HISS predicts that the cubic Mn2TaSi(110) surface in No. 225 (8.2 Å thick) has an electronic DOS in a window of about ±0.2 eV centered on the Fermi energy of 0.169 states/eV per atom, a spin polarisation near the Fermi level of -66.90 % and a largest on-site spin moment of 3.515 Bohr magnetons. DFT (PBEsol) predicts that O_N (site 3 of 3) in monoclinic AlB3N3As in No. 6 (substitution level 1/12) has an electronic DOS in a window of about ±0.4 eV centered on the Fermi energy of 0.207 states/eV per atom. CHGNet 0.3.0 (machine-learned potential) predicts that cubic rubidium hexafluorosilicate (Rb2SiF6) in No. 225 has an average volume per atom of 18 A^3/atom. DFT (LDA) gives the rhombohedral Sn2Ni3(10-11) surface in No. 166 (17.6 Å thick) (remark: doubtful: it includes the strain energy of another functional's geometry) a surface formation energy of 1.4 J/m^2. hybrid DFT (HSE06) predicts that Al_Zn (site 1 of 2) in trigonal Zn2Hg3CdS6 in No. 156 (25% Al substitution) has a theoretical energy of the lowest unoccupied state relative to the highest occupied state of 0.000 eV. DFT (PBEsol) gives the monoclinic In4Au5Co(010) surface in No. 8 (8.8 Å thick) a magnetic moment of 0.1 μB per atom. DFT (r2SCAN) gives a 2D sheet of As2S2Se an E_vac − E_VBM of 5.9 eV. DFT (PBEsol) gives the rhombohedral Ni7Ti6(10-11) surface in No. 166 (12.1 Å thick) a surface formation energy of 2.6 J/m^2. EV93 predicts that SbSeCl in P21/m has a reciprocal of the direction-averaged inverse hole effective mass of 0.968 m0. PBEsol+SOC gives a film, in (0001) orientation, of cobalt(III) selenide (Co2Se3) (ca. 10 Å thick, outermost cobalt exchanged for chromium) a maximum absolute local orbital moment of 0.013 Bohr magnetons. rVV10 gives trigonal Mo3ZrS5Te3 in No. 156 an electronic DOS in a window of about ±0.4 eV centered on the Fermi energy of 0.275 states/eV per atom, a spin polarisation near the Fermi level of 16.42 % and a largest on-site spin moment of 0.276 Bohr magnetons. DFT (PBEsol) predicts that In4AlP2Sb3 in C2 has a lowest zone-center optical phonon frequency (negative if imaginary) of 51.70 1/cm. PET-OMat-S (machine-learned potential) predicts that the monoclinic Ni3Si4(001) surface in No. 12 (17.9 Å thick) has a surface formation energy of 1.5 J/m^2. DFT (r2SCAN) predicts that Cl substituting for Se (site 2 of 2) in Sn6Sb2TeSe3 in P-1 (1 in 9) (remark: doubtful: the cells may differ in a second way, such as a distortion that only some of them made, so their differences needn't come from the stated change) has a cell length a of 4.332 Å, a lattice parameter b of 8.844 Å, a unit-cell parameter c of 9.605 Å, an average distance from the dopant site to its 6 nearest neighbors of 3.197 Å and a relative change in volume per atom of 3.204 %. optB88-vdW predicts that Sb_As in skutterudite iridium triarsenide (substitution level 1/24) (remark: doubtful: it includes the strain energy of another functional's geometry) has a substitution energy E_sub of 0.5 eV. DFT (PBEsol) gives tetragonal PdPtCa2 in No. 123 an electronic DOS in a window of about ±0.4 eV centered on the Fermi energy of 0.307 states/eV per atom.